Computed values

Task: estimate the RPBE + harmonic transition-state theory on rescaled rev-vdW-DF2 geometries and vibrations result for inward transport of oxygen atoms at the (110)-oriented rhodium surface (1.6 oxygen atoms nm⁻², surface to subsurface (depth ≤ 2.15 Å), most stable site in each region).
Answer: common logarithm of the first-order rate constant (s⁻¹) at 200 °C -27.2, common logarithm of the first-order rate constant (s⁻¹) at 300 °C -20.2 and common logarithm of the first-order rate constant (s⁻¹) at 400 °C -15.3